DFT results

Calculations on triclinic Tl$_2$AuCoF$_6$ (space group P$\bar{1}$) with PBE+U yield a lattice constant a of 5.765 Å, a lattice constant b of 5.855 Å and a lattice constant c of 6.334 Å.